Computed values

When monoclinic UKCsS3 [C2/c, no. 15] is calculated with r2SCAN+rVV10 shifted to the HSE06 gap, the computed onset above band gap is 0.02 eV, the onset of direct absorption at 10 per μm is 4.38 eV, the direct absorption at 589 nm is 0.00 per μm and the efficiency of an ideal solar cell 0.5 μm thick by direct absorption is 10.5 %.

We ran r2SCAN shifted to the HSE06 gap + SOC on tetragonal InPb2I5 [I4/mcm, no. 140] and found that its computed onset above band gap is 0.23 eV, its onset of direct absorption at 10 per μm is 2.46 eV, its direct absorption at 589 nm is 0.053 per μm and its efficiency of an ideal solar cell 0.5 μm thick by direct absorption is 16.4 %.

When tetragonal GaInMgSe4 [I-4, no. 82] is calculated with r2SCAN+rVV10 shifted to the HSE06 gap, the computed onset above band gap is 0.02 eV, the onset of direct absorption at 10 per μm is 3.37 eV, the direct absorption at 589 nm is 0.00 per μm and the efficiency of an ideal solar cell 0.5 μm thick by direct absorption is 11.5 %.

We ran r2SCAN shifted to the HSE06 gap on monoclinic PdYLaSe3 [P21/m, no. 11] and found that its computed onset above band gap is 0.40 eV, its onset of direct absorption at 10 per μm is 2.35 eV, its direct absorption at 589 nm is 7.2 per μm and its efficiency of an ideal solar cell 0.5 μm thick by direct absorption is 9.8 %.